Simulation summary

With HSE06, we obtain for C_i in monoclinic hafnium oxide [#14] (net magnetization 0 μB (q = +4), 1 μB (q = +3), metastable geometry for q = +3) (remark: one charge is never the lowest (negative U); the host also self-traps holes; from an extrapolated curve; such barriers missed their lab check, and real ones can be far lower) a Marcus activation energy for hole capture by the defect in charge state +3 of 2.48 eV.

With HSE06, we obtain for P21/c HfO2 co-doped with 12.5% Al and 6.25% Ti on the cation sublattice, charge-compensated by vacancies on 3.12% of O sites (fully relaxed Hf26Al4Ti2O62 supercell, one special quasi-random structure) (remark: not checked against measurements) a calculated bandgap (counting any defect levels) of 4.69 eV.

Calculations on the recoil ejection of O from the surface of initially clean W(110) with 1.2 O atoms added per nm² (PKA: outermost O with 3 O–W bonds to the surface, E_PKA = 7.635 eV, direction: outward normal, cell: 0.85 nm², temperature: 0 K, one trajectory) with r2SCAN molecular dynamics yield a backward pull on the O atom 5.82 fs into the trajectory of 5.02 eV/Å, a backward pull on the O atom 12.95 fs into the trajectory of 4.94 eV/Å, a backward pull on the O atom 23.22 fs into the trajectory of 1.88 eV/Å, a backward pull on the O atom 34.91 fs into the trajectory of 1.03 eV/Å and a backward pull on the O atom 52.47 fs into the trajectory of 0.42 eV/Å.

With r2SCAN+rVV10, we obtain for Hf0.5Zr0.5O2:Gd (Pca2₁, 6.25% cation-site substitution, 1.56% of O sites vacant for charge balance) (ε = -1% (biaxial), (001) film, Hf15Zr15Gd2O63 SQS supercell, uniform P reversal, oxygen moving across the cation planes via a Pbcm structure) a mean displacement of the anion sublattice relative to the cation sublattice of 0.698 Å and an effective charge of an anion over its travel of -2.00 e.

Calculations on shandite-type Pd3Pb2Se2 (r2SCAN-relaxed structure) with r2SCAN + Boltzmann transport with a constant mean free path (remark: this method missed its lab check; the mean Hall coefficient's sign depends on the scattering that is assumed; the bands' parts of the mean Hall coefficient nearly cancel, so unequal scattering could change even its sign) yield a low-field ordinary Hall constant at 295 K for a field applied along the a direction (positive if hole-like) of 1.10 ×10⁻¹⁰ m³/C, an ordinary Hall coefficient R0 in the low-field limit (T = 295 K, H ∥ c, negative for electrons) of 9.61 ×10⁻¹⁰ m³/C and an orientation-averaged normal Hall coefficient at 295 K (low field, negative for n-type conduction) of 3.94 ×10⁻¹⁰ m³/C.

Calculations on the aqueous SiF3-CH2SiH3 + H2O reaction (Si–C cleavage, cluster model of SiC or SiCO) (associative pathway in pure water, 3 extra explicit H2O) with LC-ωPBE-D3(BJ)/SMD//B3LYP-D4 (remark: this method missed its lab check; the change with temperature is unreliable) yield a log10(k_Eyring/s⁻¹) per bond at 80 °C in pure water of -10.4 and a log10(k_Eyring/s⁻¹) per bond at 160 °C in pure water of -7.7.

Calculations on As_Ga in gallium arsenide (spin-polarized, total moment 1 μB at charge state +1 and 0 μB at charge state 0) with HSE06 + one-dimensional multiphonon theory (remark: this level is far from its measurements; other routes probably dominate; such values missed their lab check badly, and real capture can be far faster) yield a direct MPE electron capture cross section at 300 K (initial charge +1) of 2e-17 cm², a direct MPE electron capture cross section at 150 K (initial charge +1) of 8.8e-19 cm², a direct MPE electron capture cross section at 450 K (initial charge +1) of 1.3e-16 cm², a direct multiphonon rate coefficient for electron capture at T = 300 K into the defect with initial charge q = +1 of 9.4e-10 cm³/s and an Ea of the electron capture cross section around 300 K, defect initially in charge state +1 of 0.13 eV.

With transition-state theory on rev-vdW-DF2//r2SCAN+rVV10, we obtain for the reaction benzotriazole → C6H4N3* + H* (by N-H scission, opening one of the surface's Si-O bonds) on a-SiO2 slab with 4.1 surface OH per nm² (1.45 nm² supercell, gas pressure 10 Pa) (remark: this method missed its lab check on sticking probabilities; one patch of a glass that a learned potential made; the product can fall back, so it assumes a further step that takes 1 s; the slab has a lower form; with estimated vibrations) a log10 of the net rate per site in s⁻¹ at 150 °C, for this reaction in the absence of competing ones of -11.3, a log10 of the net rate per site in s⁻¹ at 250 °C, for this reaction in the absence of competing ones of -11.2, a log10 of the net rate per site in s⁻¹ at 350 °C, for this reaction in the absence of competing ones of -11.8 and a log10 of the net rate per site in s⁻¹ at 450 °C, for this reaction in the absence of competing ones of -12.3.

Calculations on F atom loss from gaseous PtOF to form PtO with ωB97M-V//ωB97X-D3(BJ) (remark: not checked against measurements; a ground state's spin is unsure) yield a BDE(0 K) of 4.03 eV.

With PBEsol, we obtain for ZrO2:Ga (Pca2₁, 6.25% cation-site substitution, 1.56% of O sites vacant for charge balance) ((001) epitaxial film, +2% biaxial strain, alloy modeled by one Zr30Ga2O63 SQS) (remark: not checked against measurements) a unit-cell parameter a of 5.352 Å, a lattice parameter b of 5.142 Å and a c-axis lattice constant of 5.009 Å.

With transition-state theory on r2SCAN+rVV10 (no better than guessing on published processes), we obtain for the initial uptake of tetrakis(dimethylamido)hafnium after the inhibitor 3-hexyne (100 Pa; a layer with a one-molecule gap in each cell wherever it stays) on clean tungsten (110) versus OH-terminated amorphous Ta2O5 (4.7 OH/nm²) (precursor supplied at 10 Pa) (remark: this method missed its lab check on sticking probabilities; first steps on ideal surfaces, not a film's selectivity; one patch of a glass that a learned potential made; the slab has a lower form; this approach missed its lab check on selectivity; uptake on Ta2O5 may be too high; uptake on W(110) is rough) a log10 uptake rate on W(110) minus log10 uptake rate on Ta2O5 at 150 °C of -7.4, a log10 uptake rate on W(110) minus log10 uptake rate on Ta2O5 at 250 °C of -8.1 and a log10 uptake rate on W(110) minus log10 uptake rate on Ta2O5 at 350 °C of -8.4.

Calculations on an N atom (in N2, which has no bond to the surface; bonded to N; one of 2 alike) of reacted N2O (split into N2 (with no bond to the surface) and O (on Si)) on silicon (100) surface (2×1) whose dimers each carry one hydrogen atom and one OH group, with all the groups on the same side of the row (coverage 0.85 × 10¹⁴ cm⁻²) with HSE06 ΔSCF on r2SCAN+rVV10 geometries (remark: other products may be lower; less sure, as electrons probably drifted into a level that the hole pulls down; a charge-transfer final state, so the main line may lie higher) yield a N 1s core-level binding energy (CLBE, from the surface's pre-adsorption vacuum level, aligned to one measured peak) of 406.34 eV.

With LDA, we obtain for tetragonal (P42/nmc) ZrO2 doped with 18.8 at.% Ce (cation basis) (fully relaxed Zr26Ce6O64 supercell, one special quasi-random structure) (remark: not checked against measurements) an average high-frequency dielectric constant ε∞ of 6.07.

Calculations on the reaction CHCHCHO* → CCHCHO* + H* on Cu(111) with optB88-vdW//rev-vdW-DF2 (remark: the same calculation in rev-vdW-DF2 missed its lab check) yield an Ea from the adsorbed reactant of 1.05 eV.

With r2SCAN+rVV10, we obtain for (cyclopentadienyl)tris(dimethylamido)hafnium adsorbed on a full inhibitor layer of methanesulfonic acid (bound by MeSO3H → CH3SO3* + ½ H2; 5.7 per nm²), less one molecule per cell, on clean Ru(0001) (cell footprint 1.57 nm²) a shortest intermolecular H···H contact (molecule to inhibitor) of 2.09 Å, a Hf height of the precursor above the pristine layer's top heavy atom of 3.3 Å and a Bader net charge of the adsorbate of 0.02 e.

Calculations on one molybdenum atom on an unsupported InSe monolayer with one selenium vacancy on the upper side with HSE06+rVV10 on r2SCAN+rVV10 geometries (remark: not checked against measurements; the highest hop lies on one face, not in the crossing; leaving the opening costs more) yield an energy barrier for passing through the monolayer from its lowest-energy site of 3.04 eV.